crystal; space group; case; theory; remark; result
Li3NbO4; I-43m; Mg on Li's site; hybrid DFT (HSE06); further charges may be stable; PL FWHM (300 K, hole capture, initial charge 0) 0.73 eV
hexagonal Li₂O₂ (dilithium peroxide); P6̄2m, No. 189; interstitial H; r2SCAN with HSE06 band edges; further charges may be stable; emission FWHM at 300 K for electron capture in charge state 0 0.96 eV
monoclinic SrAl₂O₄ (strontium monoaluminate); P2₁, No. 4; Pr incorporated on the Sr sublattice, crystallographic site 2a located at 0.2, 0, 0.03; r2SCAN with HSE06 band edges; further charges may be stable; PL FWHM (300 K, hole capture, initial charge 0) 0.65 eV
rhombohedral CaSn(BO₃)₂; R3̄, No. 148; N incorporated on the O sublattice; r2SCAN with HSE06 band edges; -; PL FWHM (300 K, hole capture, initial charge -1) 0.79 eV
LaSbO4; P21/c; Sb on La's site; r2SCAN with HSE06 band edges; further charges may be stable; emission FWHM at 300 K for electron capture in charge state +2 0.70 eV
Sr2(CN2)Cl2; C2/m; O on Cl's site; r2SCAN with HSE06 band edges; -; emission FWHM at 300 K for electron capture in charge state 0 0.74 eV
Y(CN2)F; P21/m; F vacancy; r2SCAN with HSE06 band edges; -; PL FWHM (300 K, hole capture, initial charge 0) 0.66 eV
monoclinic SrNb₂O₆ (strontium metaniobate); P2₁/c, No. 14; Ti incorporated on the Nb sublattice, atomic position 4e: 0.48, 0.03, 0.36; r2SCAN with HSE06 band edges; -; emission FWHM at 300 K for electron capture in charge state 0 0.70 eV
pyrochlore scandium pyrosilicate; Fd3̄m, No. 227; Mg incorporated on the Sc sublattice; r2SCAN with HSE06 band edges; further charges may be stable; emission FWHM at 300 K for electron capture in charge state 0 0.76 eV
tetragonal InAlP₂; P4̄m2, No. 115; Cr incorporated on the In sublattice; r2SCAN with HSE06 band edges; -; PL FWHM (300 K, hole capture, initial charge -1) 0.22 eV
orthorhombic BiMg₂O₂(PO₄); Pnma, No. 62; Li incorporated on the Mg sublattice, on the 4c site with fractional coordinates (0.41, 0.25, 0.8); r2SCAN with HSE06 band edges; further charges may be stable; emission FWHM at 300 K for electron capture in charge state 0 0.64 eV
wurtzite magnesium telluride; P6₃mc, No. 186; Ni incorporated on the Mg sublattice; r2SCAN+rVV10 with HSE06 band edges; -; PL FWHM (300 K, hole capture, initial charge -1) 0.25 eV
orthorhombic Ba₂InGaO₅; Imma, No. 74; Co incorporated on the Ga sublattice; r2SCAN with HSE06 band edges; -; emission FWHM at 300 K for electron capture in charge state +1 0.61 eV
orthorhombic Ga₂S₃ (gallium sesquisulfide); Imm2, No. 44; Zn incorporated on the Ga sublattice; r2SCAN with HSE06 band edges; further charges may be stable; emission FWHM at 300 K for electron capture in charge state 0 0.43 eV
columbite magnesium metaniobate; -; Nb on the Mg site; hybrid DFT (HSE06); further charges may be stable; PL FWHM (300 K, hole capture, initial charge +2) 0.67 eV
rhombohedral Sr₃WO₆ (tristrontium tungstate); R3̄, No. 148; Cl incorporated on the O sublattice, frac. coords [0.03, 0.18, 0.41], Wyckoff symbol 18f; r2SCAN with HSE06 band edges; further charges may be stable; PL FWHM (300 K, hole capture, initial charge 0) 0.69 eV